Compound & Symmetry & Case & Method & Result & expt. \\
\hline
Cu3 Na1 O2 & R-3m, rhombohedral & at 10 GPa & DFT-PBEsol & lowest zone-centre optic mode frequency (negative when imaginary) 23.90 cm^-1; average high-frequency dielectric constant 6.501 & - \\
B2 N1 P1 & R3m, rhombohedral & - & DFT-PBE & lowest zone-centre optic mode frequency (negative when imaginary) 296.8 cm^-1; average high-frequency dielectric constant 7.777 & - \\
PbHgSeTe & P3m1 & - & PET-OMat-S (machine-learned potential) & lowest zone-centre optic mode frequency (negative when imaginary) 18.24 cm^-1 & - \\
Mo1 S1 Se1 & P-6m2, hexagonal & -2.4% uniaxial strain along [1-100] & CHGNet 0.3.0+D3(BJ) (machine-learned potential) & lowest zone-centre optic mode frequency (negative when imaginary) 18.62 cm^-1 & - \\
N3 Sc2 Y1 & Immm, orthorhombic & - & rev-vdW-DF2 & lowest zone-centre optic mode frequency (negative when imaginary) 143.8 cm^-1 & - \\
Hf1 S8 Ti2 Zr1 & Amm2, orthorhombic & - & MACE-MPA-0 (machine-learned potential) & lowest zone-centre optic mode frequency (negative when imaginary) 38.03 cm^-1 & - \\
Al6 Cu2 Rh1 & P2/m, monoclinic & - & PET-OMAD-S (machine-learned potential) & lowest zone-centre optic mode frequency (negative when imaginary) 81.92 cm^-1 & - \\
Al1 V1 Zn2 & P4/mmm, tetragonal & -3% biaxial strain in the (100) plane & DFT (LDA) & lowest zone-centre optic mode frequency (negative when imaginary) 181.0 cm^-1 & - \\
Cd3 Y1 & Fm-3m, cubic & - & SevenNet-0 (machine-learned potential) & lowest zone-centre optic mode frequency (negative when imaginary) 73.66 cm^-1 & - \\
Ag2 Br1 F1 & Amm2, orthorhombic & - & PET-MAD-S 1.6 (machine-learned potential) & lowest zone-centre optic mode frequency (negative when imaginary) -30.99 cm^-1 & - \\
hexagonal WN & P-6m2, hexagonal & +3.6% uniaxial strain along [1-100] & DFT-PBEsol & lowest zone-centre optic mode frequency (negative when imaginary) 442.3 cm^-1 & - \\
In1 N4 Zr3 & Pm-3m, cubic & - & SevenNet-l3i5 (machine-learned potential) & lowest zone-centre optic mode frequency (negative when imaginary) 122.5 cm^-1 & - \\
O2 Pb1 Sn1 & P4mm, tetragonal & -4.5% biaxial strain in the (001) plane, other dimensions held & r2SCAN+rVV10 & lowest zone-centre optic mode frequency (negative when imaginary) 110.3 cm^-1 & - \\
Ca2 Mg1 O6 Zn3 & R3, rhombohedral & - & SevenNet-l3i5 (machine-learned potential) & lowest zone-centre optic mode frequency (negative when imaginary) 100.8 cm^-1 & - \\
Al3 N4 Sc1 & Pmm2, orthorhombic & - & DFT-r2SCAN & lowest zone-centre optic mode frequency (negative when imaginary) 189.0 cm^-1 & - \\
NiAs-type MgTe & P63/mmc & - & DFT-r2SCAN & lowest zone-centre optic mode frequency (negative when imaginary) 92.67 cm^-1; average high-frequency dielectric constant 7.585; orientationally averaged refractive index in the long-wavelength limit 2.754 & - \\
Ga1 In1 N2 & P3m1, trigonal & +1% biaxial strain in the (10-10) plane & DFT-PBEsol & lowest zone-centre optic mode frequency (negative when imaginary) 104.1 cm^-1 & - \\
trigonal Te & P3121 & +2.4% biaxial strain in the (0001) plane & PBE+D3(BJ) & lowest zone-centre optic mode frequency (negative when imaginary) 83.94 cm^-1 & - \\
N4 V3 Zr1 & Pm-3m, cubic & - & MACE-MPA-0 (machine-learned potential) & lowest zone-centre optic mode frequency (negative when imaginary) -129.5 cm^-1 & - \\
NaNbS2 & P63/mmc & -3% biaxial strain in the (10-10) plane & DFT-PBE & lowest zone-centre optic mode frequency (negative when imaginary) 59.43 cm^-1 & - \\
Li2 Mo1 O6 Sn1 & R3, rhombohedral & - & CHGNet 0.3.0 (machine-learned potential) & lowest zone-centre optic mode frequency (negative when imaginary) 83.21 cm^-1 & - \\
RbLiNb2S6 & R32 & - & MACE-MPA-0 (machine-learned potential) & lowest zone-centre optic mode frequency (negative when imaginary) -142.9 cm^-1 & - \\
rhombohedral Al4C3 & R-3m, rhombohedral & +1% uniaxial strain along [0001] & DFT-PBEsol & lowest zone-centre optic mode frequency (negative when imaginary) 167.3 cm^-1 & - \\
PbCaH4 & Pmn21 & - & PET-OMat-S (machine-learned potential) & lowest zone-centre optic mode frequency (negative when imaginary) 26.05 cm^-1 & - \\
B1 F4 Rb1 & Cmcm, orthorhombic & - & DFT-PBEsol & lowest zone-centre optic mode frequency (negative when imaginary) 22.65 cm^-1; average high-frequency dielectric constant 1.729; orientationally averaged refractive index in the long-wavelength limit 1.315 & B1 F4 Rb1 (Pnma): refractive index = 1.333 (at 589 nm) \\
VNbN & P3m1 & - & PET-OMat-S (machine-learned potential) & lowest zone-centre optic mode frequency (negative when imaginary) 152.5 cm^-1 & - \\
Al1 Ga2 In1 P4 & Amm2, orthorhombic & - & DFT-PBEsol & lowest zone-centre optic mode frequency (negative when imaginary) 60.32 cm^-1; average high-frequency dielectric constant 10.24; orientationally averaged refractive index in the long-wavelength limit 3.200 & - \\
Li3Ti2Ir3B & R3m & - & PET-OMat-S (machine-learned potential) & lowest zone-centre optic mode frequency (negative when imaginary) 28.58 cm^-1 & - \\
Al1 In1 Sb2 & P-4m2, tetragonal & - & DFT (LDA) & lowest zone-centre optic mode frequency (negative when imaginary) 50.09 cm^-1 & - \\
Li2NCl & P-6m2 & - & PET-MAD-S 1.6 (machine-learned potential) & lowest zone-centre optic mode frequency (negative when imaginary) 49.65 cm^-1 & - \\
Al4 P1 Sb3 & P-43m, cubic & - & DFT-PBE & lowest zone-centre optic mode frequency (negative when imaginary) 70.37 cm^-1 & - \\
C8 Hf1 Si7 & P3m1, trigonal & - & SevenNet-l3i5 (machine-learned potential) & lowest zone-centre optic mode frequency (negative when imaginary) 44.14 cm^-1 & - \\